DFT results

Compound; System; Method; Remark; Result
clean TiN(100) surface; "reaction [C6H13BO2]* + Ru(tmm)(CO)3 → [C6H13BO2]Ru(tmm)(CO)2* + CO (Ru(tmm)(CO)3 = tricarbonyl(trimethylenemethane)ruthenium) at a full inhibitor layer of pinacolborane (bound by HBpin → HBpin*; 2.2 per nm²), A = 1.78 nm², P = 10 Pa"; transition-state theory on rev-vdW-DF2//r2SCAN+rVV10; "not checked against measurements; a structure isn't fully relaxed; from a constrained structure, not a true saddle; other bonds change too; the final products' energy is unknown; with estimated vibrations"; "log10 of the net rate per site in s⁻¹, ignoring competing reactions (150 °C) -45.7; log10 of the net rate per site in s⁻¹, ignoring competing reactions (250 °C) -37.5; log10 of the net rate per site in s⁻¹, ignoring competing reactions (350 °C) -31.8"
amorphous HfO2 surface with an OH density of 6.7 nm⁻²; "reaction [C5HF6O2]* + HfCl4 → Cl* + [C5HF6O2]HfCl3* at a full inhibitor layer of hexafluoroacetylacetone (enol) (bound by Hhfac + OH* → C5HO2F6* + H2O; 2.5 per nm²), A = 1.19 nm², P = 10 Pa"; transition-state theory on r2SCAN+rVV10; "not checked against measurements; one patch of a glass that a learned potential made; with estimated vibrations"; log10 of the prefactor of the reaction from the adsorbed state in s⁻¹ (250 °C) 13.1